Calculated properties

compound; case; method; remark; result
reaction Ni(acac)2* → Ni(acac)* + acac* on Ni/Si-terminated NiSi(010) (axes b < a < c); acac: acetylacetonate; harmonic transition-state theory on optB88-vdW//rev-vdW-DF2; "the same calculation in rev-vdW-DF2 missed its lab check on barriers; the surface itself rearranges; the barrier may be far too high, as the path may not begin at the reactant's lowest pose"; "log10 kf(200 °C) in s⁻¹ 8.9; log10 kf(300 °C) in s⁻¹ 9.9; log10 kf(400 °C) in s⁻¹ 10.5; log₁₀(k_−1/s⁻¹), reverse step, per site with θ = 1 for each reacting adsorbate, T = 300 °C 1.5; log10 γ at 300 °C, γ = reaction probability per gas-surface collision 0.0"
gas-phase dissociation GeCl3(dmae)⁺ (rearranged) → GeCl3 + dmae⁺ (rearranged); dmae: 2-dimethylaminoethoxo; ωB97M-V//ωB97X-D3(BJ); not checked against measurements; reaction energy for dissociation at 0 K 0.65 eV
MFM capacitor at V = 0 (film: Pca21 Hf0.5Zr0.5O2 (001), both electrodes: Mo (110)); 8 cation planes thick, ordered alloy, bcc Mo strained to fit the film, abrupt single-domain model, polarization counted from cubic fluorite, with Ti in place of all the outermost cations at its top interface, polarized away from the top interface; LDA on r2SCAN+rVV10 geometries; not checked against measurements; electron barrier shift ΔΦe at the upper interface (nonstoichiometric minus stoichiometric) -0.29 eV
hexagonal La2O3; (Ge_La + Si_La) complex, charge -1, spin 1/2, about C1 symmetry, nucleus: O with 3 La at 2.24 to 2.32 Å, 3.15 Å from the atom with the most spin; DD-PBE0 on HSE06 geometries; this charge is never the stable one; "¹⁷O Fermi contact term -12.3 MHz; ¹⁷O anisotropic HFCC A_aniso (A∥ = A_iso + 2A_aniso) -2.23 MHz; ¹⁷O nuclear quadrupole coupling e²Qq/h 1.06 MHz; spin-up minus spin-down electron count in the atom's Voronoi cell 0.025 electrons"
TiSi2O6 in the amorphous state; one He atom, at one cell's bottleneck, in a ring of 3 Ti, 3 Si and 6 O atoms, centred 2.26 Å from the nearest atom of the undisturbed glass, closest contact He to O 2.40 Å; rev-vdW-DF2 on r2SCAN+rVV10 geometries; "not checked against measurements; a learned potential made the glass; counted from a lower form of the glass"; Ea for diffusion (highest transition state on the easiest route through the glass vs. the most stable site) 0.34 eV
clean p(2×2)-reconstructed Si(100) surface with asymmetric dimers; "band of the Si-N stretch of N bonded to two C and Si (mixed with the symmetric N-C stretch of CH3 bonded to N; one mode per cell) at the reacting site after the step HfCp(NMe2)3 → Hf(C5H5)(NMe2)2* + NMe2*, 1.2 nm² cell"; PBEsol; "not checked against measurements; the product may have lower forms"; infrared intensity I⊥ (per cell, field perpendicular to the surface plane) 4.5 km/mol
amorphous indium gallium zinc oxide with an atomic ratio of In:Ga:Zn = 3:1:1; "O atom (bonded to 1 In, 1 Ga and 1 Zn; 2.64 Å from the defect) at an O vacancy (charge 0; the missing O was bonded to 1 In and 2 Ga; nearest metals In at 1.5 Å, Ga at 1.6 Å, Ga at 2.4 Å, Zn at 2.7 Å and In at 3.4 Å)"; r2SCAN; "not checked against measurements; a learned potential made the glass; with the core hole its sign may differ"; "O 1s binding energy shift without final-state effects, relative to the O average in the defect-free film -0.04 eV; initial-state chemical shift of the O 1s XPS binding energy from the same atom's defect-free value 0.27 eV"
CH3CH2I* dissociation to C2H5* and I* on the Mo(110) surface at a Cp precoverage of 2.3 nm⁻²; 1.75 nm² cell; harmonic transition-state theory on optB88-vdW//rev-vdW-DF2; "the same calculation in rev-vdW-DF2 missed its lab check on clean surfaces' barriers; any barrier to entering the layer is left out"; log10 of the probability of reaction per impinging gas molecule at 300 °C, provided the layer does not block it 0.0
bulk diffusion of Cl in fcc Ir; -; RPBE; the same calculation in r2SCAN missed its lab check; energy barrier for migration of the pair formed by Cl on an Ir site and an Ir vacancy 2.98 eV
NH3* → NH2* + H* on Ru(0001) precovered with 2.9 PF3/nm²; 1.02 nm² cell; harmonic transition-state theory on optB88-vdW//rev-vdW-DF2; the same calculation in rev-vdW-DF2 missed its lab check on clean surfaces' barriers; "log10 kf(200 °C) in s⁻¹ 0.1; log10 kf(300 °C) in s⁻¹ 2.2; log10 kf(400 °C) in s⁻¹ 3.8; log₁₀(k_−1/s⁻¹), reverse step, per site with θ = 1 for each reacting adsorbate, T = 300 °C 2.0"
oxygen-vacancy–chlorine complex near the interface of an amorphous HfO2 film on amorphous InGaZnO4; 5.7 Å into the amorphous HfO2 from interface 1; r2SCAN; "one site in one model; a lower structure may be missing; the passivant doesn't stay bonded at the defect; includes a wider rearrangement of the stack; its depth differs with its charge; not checked against measurements"; Eb(Cl) at EF = EV of a-InGaZnO4 (vs. free Cl atom, Eb > 0 means bound) 2.05 eV
interstitial-type O defect near the interface of an orthorhombic Hf0.5Zr0.5O2(100) layer on non-crystalline SiO2; 1.3 Å into the amorphous SiO2 from interface 1, bonded to 1 O + 1 Si at charge 0, bonded to 1 Hf + 1 Si at charge -2, Fermi level at the VBM of orthorhombic Hf0.5Zr0.5O2, against O2 molecules; HSE06; "one site in one model; not checked against measurements"; "formation energy of the defect with charge q = 0 0.92 eV; formation energy of the defect with charge q = -1 3.75 eV; formation energy of the defect with charge q = -2 5.30 eV"